First-principles data

formula  case  theory  remark  mean BEC of Mg [e]  mean BEC of Hf [e]  mean BEC of Mo [e]  mean BEC of O [e]
HfO2, tetragonal, S.G. P42/nmc, cation sites 6.25% Mg and 6.25% Mo  unstressed, disorder represented by a single Hf28Mg2Mo2O64 quasirandom cell  r2SCAN+rVV10  the tetragonal cell is distorted, and is tetragonal only on average  2.34  5.26  5.97  -2.56